Calculated properties

rhombohedral SmBi3O6 (R3, rhombohedral) by a thermal average over PBEsol's bands (fitted to HSE06's) -> electron conductivity mass m*c from the HSE06 band structure 0.896 m_0
wurtzite aluminium phosphide by r2SCAN meta-GGA -> compression modulus 90 GPa; vs experiment: AlP (F-43m): bulk modulus = 95 GPa